Computed values

K2Sr2NF3 [R-3m] by HSE06 => computed smallest valence-to-conduction band separation at the same k-point 2.44 eV